Q: What does r2SCAN on HSE06 geometries give for Os$_\text{i}$ in diamond cubic elemental silicon in Fd$\bar{3}$m (charge -1, spin 1/2, about D2d symmetry, nucleus: Si with 4 Si at 2.35 to 2.36 Å, 4.48 Å from the atom with the most spin, mean of 4 alike)?
A: The net unpaired spin inside the atomic Voronoi polyhedron is 0.002 electrons.